Computed values

formula & space group & theory & remark & result \\
\hline
Au1 Ta5 & Cmmm & EAM (force field) & doubtful: it relaxed to a cell whose proportions differ from the given one's by over 8%; without LO-TO splitting & highest zone-center phonon frequency 155 cm⁻¹ \\
Pd3 S1 & Cmcm & HISS & - & density of states within about 0.4 eV of the Fermi level 0.256 states/eV per atom \\